Simulation summary

Sc6Cu4AlIn (I4/mmm)
functional: PET-OMat-S (machine-learned potential)
E_form: -0.3 eV/atom

Y2ScAlO6 (P21/c)
functional: PBEsol
E_form: -3.5 eV/atom

trigonal Al2AsSb (#156)
functional: r²SCAN+D3(BJ)+SOC
remark: doubtful: it includes the strain energy of another functional's geometry
E_form: -0.4 eV/atom

cubic AgH6Sb (#225)
functional: LDA
remark: doubtful: it includes the strain energy of another functional's geometry
E_form: 0.3 eV/atom

hexagonal Ge2InLa6 (#189)
functional: HSE06
E_form: -0.6 eV/atom

orthorhombic AuGa6Ru5 (#71)
functional: r²SCAN+rVV10+SOC
remark: doubtful: it includes the strain energy of another functional's geometry
E_form: -0.3 eV/atom

orthorhombic In2Pt3Sb (#63)
functional: PBEsol
E_form: -0.5 eV/atom

Zr4Ru3Rh (Amm2)
functional: r²SCAN+rVV10
E_form: -0.6 eV/atom